DFT results

Formula, System, Theory, Remark, Result
C at the Σ13 (431)[-111] symmetric tilt grain boundary in fcc Cu, "interstitial, 3.07 solute atoms per nm²", LAK + Landauer transport, the same calculation in r2SCAN missed its lab check on pure metals' clean boundaries; the solute changed the boundary's structure; may not be converged, additional specific resistance due to the solute 0.406 fΩ m²; specific resistance 0.552 fΩ m²; R̄ 38.9 %; areal Landauer conductance 0.7047 ×10¹⁵ S/m²
fcc Ir Σ11 (113)[1-10] symmetric tilt GB with Si at the boundary, "solute in place of Ir, solute density per area 8.16 nm⁻²", PBEsol+SOC + Landauer transport, the same calculation in r2SCAN missed its lab check on pure metals' clean boundaries; the solute changed the boundary's structure; may not be converged, additional specific resistance due to the solute 0.42 fΩ m²; specific resistance 0.748 fΩ m²; R̄ 59.2 %; areal Landauer conductance 0.7913 ×10¹⁵ S/m²
"interstitial carbon at an asymmetric grain boundary in bcc molybdenum (Σ23, 40.5°, (5 -14 3)∥(-5 -13 6))", "82 sites prescreened with a machine-learned potential, this one at rank 61 from the most stable, 0.66 solute atoms per square nanometre", PBEsol + Landauer transport, the same calculation in r2SCAN missed its lab check on pure metals' clean boundaries, additional specific resistance due to the solute 0.041 fΩ m²; specific resistance 0.932 fΩ m²; average reflection probability R for electrons incident from the (5 -14 3) grain 54.2 %; average reflection probability R for electrons incident from the (-5 -13 6) grain 53.7 %; areal Landauer conductance 0.5785 ×10¹⁵ S/m²
Si on the Ti sublattice at the (101) twin in C54 TiSi2, "solute coverage 2.49 nm⁻², axes a < b < c", r2SCAN + Landauer transport, this method missed its lab check on pure metals' clean boundaries; may not be converged, additional specific resistance due to the solute 0.348 fΩ m²; specific resistance 1.33 fΩ m²; R̄ 46.1 %; areal Landauer conductance 0.3468 ×10¹⁵ S/m²
Ru-site Zn in the Σ5 (310)/[001] symmetric tilt GB of RuAl with the CsCl structure, number of solute atoms per unit GB area = 1.18 nm⁻², r2SCAN + Landauer transport, this method missed its lab check on pure metals' clean boundaries; may not be converged, additional specific resistance due to the solute -0.21 fΩ m²; specific resistance 2.18 fΩ m²; R̄ 74.0 %; areal Landauer conductance 0.3397 ×10¹⁵ S/m²
O at the (11-22)[1-100] symmetric tilt grain boundary in hcp Ru, "at interstitial sites, 1.06 atoms nm⁻² of solute", PBEsol + Landauer transport, the same calculation in r2SCAN missed its lab check on pure metals' clean boundaries; may not be converged, additional specific resistance due to the solute 0.075 fΩ m²; specific resistance 0.469 fΩ m²; R̄ 43.9 %; areal Landauer conductance 0.9376 ×10¹⁵ S/m²
Co at the Σ9 (114)[1-10] symmetric tilt grain boundary in bcc W, "substituting for W, 2.35 solute atoms per nm²", LDA + Landauer transport, the same calculation in r2SCAN missed its lab check on pure metals' clean boundaries; the functionals differ widely on the added resistance; what a magnetic solute adds depends strongly on the functional; the functionals differ on the solute's moment; may not be converged; its magnetic state is unsure, additional specific resistance due to the solute 0.080 fΩ m²; specific resistance 1.27 fΩ m²; R̄ 55.7 %; areal Landauer conductance 0.4377 ×10¹⁵ S/m²
Zn on the Ni site at the (110) twin boundary in MnP-type NiSi, number of solute atoms per unit GB area = 1.47 nm⁻², PBEsol + Landauer transport, the same calculation in r2SCAN missed its lab check on pure metals' clean boundaries; may not be converged, additional specific resistance due to the solute -0.040 fΩ m²; specific resistance 1.11 fΩ m²; R̄ 40.6 %; areal Landauer conductance 0.3663 ×10¹⁵ S/m²
interstitial F at the (211) twin boundary in θ-CuAl2, number of solute atoms per unit GB area = 1.36 nm⁻², PBEsol + Landauer transport, the same calculation in r2SCAN missed its lab check on pure metals' clean boundaries; may include another fault beside the boundary; may not be converged, additional specific resistance due to the solute 0.049 fΩ m²; specific resistance 0.916 fΩ m²; R̄ 47.5 %; areal Landauer conductance 0.5182 ×10¹⁵ S/m²
fluorite CoSi2 Σ11 (113)[1-10] symmetric tilt boundary with Cl replacing Co, number of solute atoms per unit GB area = 2.13 nm⁻², PBEsol + Landauer transport, the same calculation in r2SCAN missed its lab check on pure metals' clean boundaries; the solute changed the boundary's structure, additional specific resistance due to the solute 0.97 fΩ m²; specific resistance 2.82 fΩ m²; R̄ 69.5 %; areal Landauer conductance 0.2465 ×10¹⁵ S/m²
interstitial F at the Σ3 (112)[1-10] STGB in CsCl-structured NiAl, number of solute atoms per unit GB area = 1.24 nm⁻², PBEsol + Landauer transport, the same calculation in r2SCAN missed its lab check on pure metals' clean boundaries; may not be converged, additional specific resistance due to the solute 0.128 fΩ m²; specific resistance 0.408 fΩ m²; R̄ 30.0 %; areal Landauer conductance 0.7353 ×10¹⁵ S/m²